1. the reaction Si2* → 2 Si* on Mo(321): harmonic transition-state theory on r²SCAN+rVV10//rev-vdW-DF2 (remark: the same calculation in rev-vdW-DF2 missed its lab check on barriers) log10 of the reverse rate constant in s⁻¹ at 300 °C, per site at unit coverages 7.7
2. the reaction SiCl4* → SiCl3* + Cl* on Si-terminated tetragonal MoSi2(112) precovered with 12.1 O per nm², 1.24 nm² cell: harmonic transition-state theory on rev-vdW-DF2 (remark: this method missed its lab check on clean surfaces' barriers; the surface itself rearranges; the layer rearranges into a lower form than its reference; the layer has a lower arrangement that the search missed; may include a further rebuilding of the surface) log10 of the reverse rate constant in s⁻¹ at 300 °C, per site at unit coverages -2.0
3. Si₂H₆(ads) → 2 SiH₃(ads) on Ru(0001) with 5.9 preadsorbed O atoms per nm², periodic surface cell of 1.02 square nanometres: harmonic transition-state theory on rev-vdW-DF2 (remark: this method missed its lab check on clean surfaces' barriers) log10 of the reverse rate constant in s⁻¹ at 300 °C, per site at unit coverages 6.9, decadic logarithm of the reactive sticking coefficient at 300 °C in the absence of blocking by the layer 0.0
4. reaction CuI* → Cu* + I* on Al-terminated θ-CuAl2(001) precovered with 10.9 Al per nm², periodic surface cell of 1.46 square nanometres: harmonic transition-state theory on rev-vdW-DF2 (remark: this method missed its lab check on clean surfaces' barriers; the saddle has no imaginary mode on a rigid slab) log10 of the reverse rate constant in s⁻¹ at 300 °C, per site at unit coverages 7.9, log10 of the reaction probability per gas-surface collision at 300 °C 0.0